Fe replacing vanadium (Fe<sub>V</sub>) (10-fold site) in V<sub>3</sub>SrO<sub>7</sub> [Pmmn, #59] (dopant: Fe, 16.7%) was studied in PBEsol+DMFT, where its long-time d-shell moment in the paramagnet (maximum over sites) equals 4.624 Bohr magnetons and its largest instantaneous d-shell moment m<sub>inst</sub> equals 4.660 Bohr magnetons.